Calculated properties

We ran HSE06@PBE on the (110) surface of C (Fd-3m) (15.1 Å film, hydrogen-capped) and found that its conduction band minimum below the vacuum level is 0.83 eV.
We ran DFT-r2SCAN on a sheet of r-BN (R3m) (4 layers) (remark: doubtful) and found that its conduction band minimum below the vacuum level is 1.09 eV. When BN (cubic, F-43m) is measured, the electron affinity is -0.3 eV.
When the (010) MgSiP2 surface (Pna2_1) (12.1 Å film) is calculated with DFT-r2SCAN, the conduction band minimum below the vacuum level is 3.93 eV.
We ran DFT-r2SCAN on the (110) surface of chalcopyrite AgInSe2 (I-42d) (6.4 Å film) and found that its conduction band minimum below the vacuum level is 4.15 eV.
When the (10-10) surface of wurtzite GaP (P63mc) (13.2 Å film) is calculated with DFT (LDA), the conduction band minimum below the vacuum level is 4.18 eV. When GaP (F-43m) is measured, the electron affinity is 3.75 eV.
When a sheet of MoSe2 is calculated with DFT-HSE06, the conduction band minimum below the vacuum level is 3.82 eV.
We ran rSCAN on the (110) ordered Sc0.5In0.5N surface (P4/mmm) (6.8 Å film) and found that its conduction band minimum below the vacuum level is 3.74 eV.
When the (010) TaNbO5 surface (P2_1/m) (3.8 Å film) is calculated with DFT-PBE, the conduction band minimum below the vacuum level is 3.89 eV.
We ran revPBE on the (010) ordered Hf0.5Zr0.5O2 surface (Pmmn) (7.1 Å film) and found that its conduction band minimum below the vacuum level is 2.08 eV.
We ran PBE+D3(BJ) on the (11-20) ordered Mg0.5Cd0.5S surface (P3m1) (8.2 Å film) and found that its conduction band minimum below the vacuum level is 3.85 eV.
When the (101) Bi2O2Se surface (I4/mmm) (3.7 Å film) is calculated with DFT-PBEsol, the conduction band minimum below the vacuum level is 3.45 eV.
When the (100) surface of InAlP2 (Pmn21) (8.0 Å film) is calculated with DFT-PBEsol, the conduction band minimum below the vacuum level is 3.83 eV.
When the (0001) B6As surface (R-3m) (7.9 Å film) is calculated with DFT-PBEsol, the conduction band minimum below the vacuum level is 4.27 eV.
We ran PBE+D3(BJ) on an atomically thin sheet of BiSbTe3 (C2/m) (1 layer) and found that its conduction band minimum below the vacuum level is 4.23 eV.
When a sheet of GeSb2Se4 (R3m) (1 layer) is calculated with DFT-HSE06 (remark: doubtful), the conduction band minimum below the vacuum level is 4.69 eV.
When an atomically thin sheet of ordered Sb2Se0.5S2.5 is calculated with DFT-PBEsol (remark: doubtful), the conduction band minimum below the vacuum level is 4.90 eV.
When the (11-20) ordered PbS0.5Te0.5 surface (R-3m) (8.7 Å film) is calculated with DFT-PBEsol, the conduction band minimum below the vacuum level is 3.68 eV.
We ran HSE06@PBE on an atomically thin sheet of ordered SnS0.5Se0.5 (Amm2) (3 layers) (remark: doubtful) and found that its conduction band minimum below the vacuum level is 3.51 eV.
When the (010) InGa2As3 surface (Imm2) (18.7 Å film) is calculated with DFT-PBE, the conduction band minimum below the vacuum level is 4.42 eV.
When the (110) B1 PbS surface (18.8 Å film) is calculated with DFT-HSE06, the conduction band minimum below the vacuum level is 3.96 eV. When PbS (Fm-3m) is measured, the electron affinity is 4.6 eV (300 K).
When an atomically thin sheet of InGaSeTe (R3m) (2 layers) is calculated with r2SCAN+D3(BJ) (remark: doubtful), the conduction band minimum below the vacuum level is 4.44 eV.
When a sheet of Ga2TeSe (P3m1) (2 layers) is calculated with DFT (LDA) (remark: doubtful), the conduction band minimum below the vacuum level is 4.64 eV.
We ran HSE06@PBE on the (11-20) surface of CuPt-ordered Ga2PAs (R3m) (7.8 Å film) and found that its conduction band minimum below the vacuum level is 3.79 eV.
When neutral V_Se in a sheet of WSSe (36-atom cell) is calculated with DFT-PBE (remark: doubtful), the conduction band minimum below the vacuum level is 4.58 eV.
We ran r2SCAN+D3(BJ) on the (110) zinc-blende ZnTe surface (15.0 Å film) and found that its conduction band minimum below the vacuum level is 3.18 eV. Experimentally, ZnTe (zincblende, F-43m) has an electron affinity of 3.53 eV (300 K).
We ran DFT-PBE on the (11-20) TiSiC2 surface (P3m1) (6.5 Å film) and found that its conduction band minimum below the vacuum level is 3.41 eV.
When the (010) surface of β-Ag2Te (P21/c) (6.6 Å film) is calculated with DFT (LDA), the conduction band minimum below the vacuum level is 4.52 eV.
When an atomically thin sheet of ordered W0.5Mo0.5O3 (Pmn2_1) (2 layers) is calculated with DFT-r2SCAN, the conduction band minimum below the vacuum level is 7.55 eV.
We ran DFT-PBEsol on the (11-20) ordered CdS0.5Se0.5 surface (R3m) (6.4 Å film) and found that its conduction band minimum below the vacuum level is 4.14 eV.
When the (010) ordered GeS0.5Te0.5 surface (Cm) (4.0 Å film) is calculated with DFT (LDA), the conduction band minimum below the vacuum level is 4.12 eV.
When the (100) surface of Zn6SeTe5 (C2) (19.1 Å film) is calculated with DFT-r2SCAN, the conduction band minimum below the vacuum level is 3.44 eV.
We ran PBE+D3(BJ) on a sheet of α-SnO (P4/nmm) (4 layers) and found that its conduction band minimum below the vacuum level is 3.96 eV. Measurements on SnO (P4/nmm) find an electron affinity of 3.8 eV (printed film about 4 nm thick, UPS).